Task: estimate the PET-OMAD-S (machine-learned potential) result for a 2D sheet of Bi2InSbS6.
Answer: ΔEf -0.39 eV per atom

Task: estimate the LAK result for AlTaO4 (I41md) (remark: doubtful: it includes the strain energy of another functional's geometry).
Answer: ΔEf -3.25 eV per atom